Simulation summary

- tetragonal AgAl3Sb2Te2 in P-4m2: DFT-LDA calculated smallest valence-to-conduction band gap at the same k-point 0.631 eV
- orthorhombic Ga6AlAsSb6 in Imm2, +1% uniaxial strain along [100], other dimensions held: HISS+SOC calculated smallest valence-to-conduction band gap at the same k-point 1.124 eV, total energy per atom referenced to zero strain 1.041 meV atom⁻¹, axial stress under uniaxial loading (tensile positive) 1.198 GPa
- tetragonal Rb2NaInF6 in I4/m: HISS+SOC calculated smallest valence-to-conduction band gap at the same k-point 8.902 eV
- trigonal ZrGe2O6 in P-31m, +2.25% shear strain between [11-20] and [0001]: mTASK calculated smallest valence-to-conduction band gap at the same k-point 5.328 eV